Calculated properties

r²SCAN+rVV10 run on SiO2 (amorphous, dried, strained and exposed Si, free OH: 1.4/nm²), C atom (bonded to 3 H and C; 2.8 Å above the adsorbate-free surface's top heavy atom) of intact adsorbed SiMe3(NEt2), adsorption density 0.69 nm⁻² (remark: one small patch, and a learned potential made the glass; the surface is metastable, as it has a lower form) finished: bonded C–H distance = 1.09 Å, bond length d(C-C) = 1.52 Å